{"formula": "a-SiO2 with an OH site density of 4.1 sites/nm²", "case": "reaction C11H19O2* + H2O → Hthd + OH* at a full inhibitor layer of 2,2,6,6-tetramethyl-3,5-heptanedione (enol) (bound by Hthd + OH* → C11H19O2* + H2O; 1.4 per nm²), at a gas pressure of 10 Pa, in a 1.45 nm² simulation cell", "xc": "transition-state theory on optB88-vdW//r2SCAN+rVV10", "remark": "r2SCAN+rVV10 missed its lab check on layers' densities and losses; one patch of a glass that a learned potential made; the loss may only thin the layer; the reference surface relaxed to a lower form; the slab has a lower form", "log10 of the net turnover frequency in s⁻¹ at 150 °C, neglecting competing reactions": -8.4, "log10 of the net turnover frequency in s⁻¹ at 250 °C, neglecting competing reactions": -6.8, "log10 of the net turnover frequency in s⁻¹ at 350 °C, neglecting competing reactions": -5.6, "log10 of the net turnover frequency in s⁻¹ at 450 °C, neglecting competing reactions": -4.8}